First-principles data

Q: What does r2SCAN+U give for trigonal AgCuNiF<sub>6</sub> (space group No. 163) (T = 300 K)?
A: The cubic forces at classical thermal displacements percent of harmonic is 22, the four phonon percent of heat carrying phonons scattering is 10 and the tunnelling percent of conductivity is 14.

Q: What does r2SCAN with HSE06 band edges give for Co on the Zn site (Co<sub>Zn</sub>) in tetragonal Zn<sub>2</sub>SiO<sub>4</sub> (space group No. 122) (growth conditions giving the lowest defect formation energy)?
A: The formation energy with Fermi level at valence band top (charge 0) is 0.24 eV.

Task: estimate the r2SCAN+rVV10 result for a neutral Ba vacancy in KBa4Sb3O (space group I4/mcm) (Ba-rich) (remark: ends as K on Ba's site beside a vacancy of K).
Answer: defect formation energy 4.12 eV

Task: estimate the r²SCAN result for MnSbSe2Br (space group Pnma).
Answer: Curie Weiss temperature -113 K